Sr2H2ClBr in P4mm, -1.6% uniaxial strain along [100] | HSE06@PBE | calculated Eg (direct): 5.072 eV